DFT-PBEsol gives Al2Mn9Ti9 (P42/m, No. 84) a density of 6.24 g/cm³, an energy above competing phases of 52 meV/atom and a states at Fermi level of 0.95 per eV per atom.
r2SCAN+rVV10 predicts that AgSi3As5 (P21/c) has a density of 4.63 g/cm³, an energy above competing phases of 56 meV/atom, a cohesive energy of 3.70 eV/atom and a states at Fermi level of 0.08 per eV per atom.
DFT-r2SCAN predicts that HTlV (P21/m, No. 11) (nonmagnetic calculation) has a density of 10.29 g/cm³, a cohesive energy of 2.69 eV/atom and a states at Fermi level of 0.521 per eV per atom.
r2SCAN+rVV10 predicts that As3Cr3La (C2/c, No. 15) has a density of 6.49 g/cm³, an energy above competing phases of 100 meV/atom, a cohesive energy of 4.18 eV/atom and a states at Fermi level of 0.39 per eV per atom.